Within DFT-r2SCAN, La2NiRhSi4 (Amm2) is found to have a mean Bader charge (La) of 1.47 e, a mean Bader charge (Ni) of -0.33 e, a mean Bader charge (Rh) of -1.12 e and a mean Bader charge (Si) of -0.37 e. Sc₂Zn₁₅Al₂ (No. 166) was studied in DFT-r2SCAN, where its mean Bader charge (Sc) equals 1.51 e, its mean Bader charge (Zn) equals -0.26 e and its mean Bader charge (Al) equals 0.43 e. Within DFT-r2SCAN, Mg₆PdSn (No. 123) is found to have a mean Bader charge (Mg) of 1.31 e, a mean Bader charge (Pd) of -4.85 e and a mean Bader charge (Sn) of -3.01 e. Within r2SCAN+U, Rb₄PbNp₃O₁₂ (No. 229) is found to have a mean Bader charge (Rb) of 0.86 e, a mean Bader charge (Pb) of 1.50 e, a mean Bader charge (Np) of 2.82 e and a mean Bader charge (O) of -1.12 e. Ba3Rh2In (P21/c) was studied in DFT-r2SCAN, where its mean Bader charge (Ba) equals 1.04 e, its mean Bader charge (Rh) equals -1.45 e and its mean Bader charge (In) equals -0.20 e. Within r2SCAN+rVV10, Ba₈Sb₃AsBr₄ (No. 166) is found to have a mean Bader charge (Ba) of 1.36 e, a mean Bader charge (Sb) of -1.83 e, a mean Bader charge (As) of -1.89 e and a mean Bader charge (Br) of -0.87 e. BaAg₇F₁₂ (No. 204) was studied in DFT-r2SCAN, where its mean Bader charge (Ag) equals 0.99 e, its mean Bader charge (Ba) equals 1.74 e and its mean Bader charge (F) equals -0.72 e. Within DFT-r2SCAN, RuCuZn₆ (No. 65) is found to have a mean Bader charge (Ru) of -0.60 e, a mean Bader charge (Cu) of -0.13 e and a mean Bader charge (Zn) of 0.12 e. PdAg₂Zn (No. 123) was studied in DFT-r2SCAN, where its mean Bader charge (Pd) equals -0.34 e, its mean Bader charge (Ag) equals -0.05 e and its mean Bader charge (Zn) equals 0.43 e. Pd₅AgGe₂ (No. 71) was studied in DFT-r2SCAN, where its mean Bader charge (Pd) equals -0.21 e, its mean Bader charge (Ag) equals 0.07 e and its mean Bader charge (Ge) equals 0.50 e. Within r2SCAN+rVV10, CrTi2S6 (C2/m) is found to have a mean Bader charge (Cr) of 1.38 e, a mean Bader charge (Ti) of 1.84 e and a mean Bader charge (S) of -0.84 e. V₃NiAl (No. 11) was studied in DFT-r2SCAN, where its mean Bader charge (V) equals 0.27 e, its mean Bader charge (Ni) equals -1.54 e and its mean Bader charge (Al) equals 0.73 e. CsUBr5 (C2/c) was studied in r2SCAN+U, where its mean Bader charge (Cs) equals 0.89 e, its mean Bader charge (U) equals 2.24 e and its mean Bader charge (Br) equals -0.63 e. Within DFT-r2SCAN, TmCd₃ (No. 63) is found to have a mean Bader charge (Tm) of 1.45 e and a mean Bader charge (Cd) of -0.48 e. Within r2SCAN+rVV10, Nb₃SeCl₇ (No. 156) is found to have a mean Bader charge (Nb) of 1.63 e, a mean Bader charge (Se) of -0.64 e and a mean Bader charge (Cl) of -0.61 e. Within DFT-r2SCAN, SrPd(PO₄)₂ (No. 147) is found to have a mean Bader charge (Sr) of 1.72 e, a mean Bader charge (Pd) of 1.67 e, a mean Bader charge (P) of 3.85 e and a mean Bader charge (O) of -1.39 e. η-carbide W₆Fe₆C was studied in DFT-r2SCAN, where its mean Bader charge (W) equals 0.43 e, its mean Bader charge (Fe) equals -0.13 e and its mean Bader charge (C) equals -1.76 e. Within DFT-r2SCAN, BaTiNiP₂ (No. 119) is found to have a mean Bader charge (Ba) of 1.35 e, a mean Bader charge (Ti) of 1.50 e, a mean Bader charge (Ni) of -0.07 e and a mean Bader charge (P) of -1.39 e. YNi₂Ga₂ (No. 139) was studied in DFT-r2SCAN, where its mean Bader charge (Y) equals 1.74 e, its mean Bader charge (Ni) equals -0.52 e and its mean Bader charge (Ga) equals -0.35 e. nissonite (Cu₂Mg₂(PO₄)₂(OH)₂·5H₂O) was studied in r2SCAN+U+rVV10, where its mean Bader charge (Cu) equals 1.27 e, its mean Bader charge (Mg) equals 1.78 e, its mean Bader charge (H) equals 0.63 e, its mean Bader charge (P) equals 3.87 e and its mean Bader charge (O) equals -1.43 e. NiRhGe (No. 62) was studied in DFT-r2SCAN, where its mean Bader charge (Ni) equals -0.03 e, its mean Bader charge (Rh) equals -0.27 e and its mean Bader charge (Ge) equals 0.30 e. Within DFT-r2SCAN, Ba₂Nb₂O₇ (No. 12) is found to have a mean Bader charge (Ba) of 1.66 e, a mean Bader charge (Nb) of 2.69 e and a mean Bader charge (O) of -1.24 e. Ca₆PbO₈ (No. 225) was studied in DFT-r2SCAN, where its mean Bader charge (Ca) equals 1.55 e, its mean Bader charge (Pb) equals 1.97 e and its mean Bader charge (O) equals -1.41 e. Ba₄ZnIn₃ (No. 123) was studied in DFT-r2SCAN, where its mean Bader charge (Ba) equals 1.10 e, its mean Bader charge (Zn) equals -1.03 e and its mean Bader charge (In) equals -1.13 e.